Simulation summary

PBEsol gives the (11-20) surface of BiSb3 [R3m] (8.7 Å film) a surface energy of 0.40 J/m².
PBEsol predicts that the Ti₂CoPtSi₂(010) surface [No. 11] (film thickness 3.7 Å) has a surface energy of 2.43 J/m².
PET-OMAD-S (machine-learned potential) gives the BaSrO₂(110) surface [No. 123] (film thickness 8.2 Å) a surface energy of 0.43 J/m².
PBEsol predicts that the (001) surface of MoAlB MAB phase [Cmcm] (6.2 Å film) has a surface energy of 3.05 J/m².
r2SCAN predicts that the rutile HfO₂(001) surface [No. 136] (film thickness 14.6 Å) has a surface energy of 2.10 J/m².
When Au (fcc, Fm-3m) is measured, the mean surface energy is 1.4 J/m² (solid surface tension). r²SCAN+D4 gives the face-centered cubic Au(311) surface (film thickness 3.7 Å) (remark: doubtful: it includes the strain energy of another functional's geometry) a surface energy of 1.30 J/m².
PBE gives the PdNiGe₂(010) surface [No. 11] (film thickness 5.3 Å) a surface energy of 1.14 J/m².
PBEsol predicts that the Li₃AlGa₂O₆(100) surface [No. 12] (film thickness 12.6 Å) has a surface energy of 2.24 J/m².
PBE predicts that the YSc₅N₆(100) surface [No. 12] (film thickness 20.6 Å) has a surface energy of 1.32 J/m².
PBE gives the NiPd(112̄0) surface [No. 166] (film thickness 8.1 Å) a surface energy of 1.67 J/m².
PBE+D3 gives the (001) surface of pyrite-type SnO2 [Pa-3] (7.7 Å film) a surface energy of 1.70 J/m².
MACE-MPA-0+D3(BJ) (machine-learned potential) predicts that the CdSb(001) surface [No. 61] (film thickness 8.5 Å) has a surface energy of 0.50 J/m².